compound & space group & system & functional & remark & surface energy [J/m2] \\
\hline
TlIn₁₈Sb₅S₃₆ & Pm & (111) slab & r2SCAN & perhaps lowered by a distortion & 0.26 \\
Hf₂MnIr & P4/mmm & (111) slab, treated as non-magnetic & r2SCAN & - & 2.46 \\
Si₂(CN₂)N₂ & P4₂/m & (001) slab & r2SCAN & perhaps lowered by a distortion & 1.01 \\
BePdSe₂ & P4₂/mmc & (001) slab & r2SCAN & - & 0.71 \\
Ga11Al12Ge2As23 & P3m1 & (01-13) surface & r2SCAN & may be polar & 0.89 \\
TlAl3Mo3O11 & P63mc & (10-13) surface & r2SCAN & perhaps lowered by a distortion & 1.56 \\
TiS2 & P63/mmc & (0001) surface & optB86b-vdW & - & 0.23 \\
MgWOsZn & F4̄3m & (221) slab & r2SCAN & - & 2.13 \\
CsMgPO₄ & Pnma & (101) slab & r2SCAN & - & 0.57 \\
LiMgZnAlS₄ & Pc & (032) slab & r2SCAN & - & 0.58 \\
Pt₃Sn₄Se₄ & P1 & (010) slab & r2SCAN & - & 0.09 \\
EuGe2-type SrGe₂ & - & (101̄1) slab & r2SCAN & - & 0.70 \\
Y₃GaO₆ & Cmc2₁ & (110) slab & r2SCAN & - & 1.12 \\
Ir₇As₅Te₃Se₈ & R3 & (011̄5) slab & r²SCAN+rVV10 & may be polar & 1.43 \\
MgZnAlO2(BO3) & Pbam & (201) surface & r2SCAN & - & 1.09 \\
eta2-CuAl & - & (511̄) slab & RPBE & - & 1.12 \\
CsXe₃₄I & P6̄m2 & (213̄0) slab & r²SCAN+rVV10 & - & 0.08 \\
Si₁₇O₆N₁₄ & P2₁ & (102) slab & r2SCAN & - & 2.09 \\
RhGeP & Pmn2₁ & (110) slab & r2SCAN & - & 1.18 \\
Mg₂HgSe₃ & Cc & (010) slab & r²SCAN+rVV10 & - & 0.47 \\
TaNb₃₈O₄₀ & P1 & (11̄0) slab & r2SCAN & - & 2.15 \\
Cr2RhPt2 & I4/mmm & (001) surface & r2SCAN & - & 1.52 \\
ordered Ga₀.₅Al₁.₅Te₃ & P1 & (11̄0) slab & r²SCAN+rVV10 & - & 0.48 \\
NiPd₃Si₄ & C2/m & (101) slab, treated as non-magnetic & r2SCAN & - & 1.16 \\
Ta₃AlSi₅ & C2 & (010) slab & PBEsol & - & 2.53 \\
ZrWCo₄ & F4̄3m & (311) slab & r2SCAN & - & 2.59 \\
MoZn₄In₇Sn₄Sb₁₅Br & P1 & (010) slab & r2SCAN & - & 0.39 \\
CuGaTeS & Cc & (20-1) surface & r²SCAN+rVV10 & - & 0.56 \\
LaPrNi8Ru2 & C222 & (132) surface & r2SCAN & - & 1.87 \\
Sc₂SnS₄ & Pnma & (001) slab & r2SCAN & - & 0.40 \\
Li2Hg3Cd6GeTe4Se8 & P222 & (110) surface & r²SCAN+rVV10 & may be polar & 0.44 \\
K₂MgSe₂ & Ibam & (110) slab & r²SCAN+rVV10 & - & 0.37 \\